How well do first-principles methods describe YbB6 (Pm-3m)?

Bulk modulus. Calculations give 161 GPa with r2SCAN. Measurements give 166 GPa (200 K, from elastic constants).

Lattice constant a. Calculations give 4.131 Å with HSE06, 4.104 Å with r²SCAN+rVV10, 4.121 Å with PBE, 4.058 Å with LDA, 4.117 Å with r²SCANh, 4.11 Å with r2SCAN, 4.133 Å with PBE0, 4.149 Å with vdW-DF2, 4.084 Å with revPBE+D3, 4.098 Å with r²SCAN+D4, 4.116 Å with optB88-vdW, 4.094 Å with revTPSS, 4.113 Å with optB86b-vdW and 4.097 Å with PBEsol. Measurements give 4.14 Å (cubic) and 4.147 Å (cubic, CsCl type).

C11. Calculations give 466 GPa with r2SCAN. Measurements give 335 GPa (single crystal, 200 K, ultrasonic).